Calculated properties

Calculations on electron transport in scandium trihydride [Fm$\bar{3}$m] with HSE06+SOC yield an absolute Seebeck coefficient S(T = 900 K) at doping level N = 1e+18 cm⁻³ of -17 μV K⁻¹, an absolute Seebeck coefficient S(T = 900 K) at doping level N = 1e+19 cm⁻³ of -17 μV K⁻¹, an absolute Seebeck coefficient S(T = 900 K) at doping level N = 1e+20 cm⁻³ of -18 μV K⁻¹ and an absolute Seebeck coefficient S(T = 900 K) at doping level N = 1e+21 cm⁻³ of -28 μV K⁻¹.

Calculations on Cu$_2$CdGeTeS$_3$ [Cm] with r2SCAN meta-GGA yield a low-frequency dielectric constant of 12.4.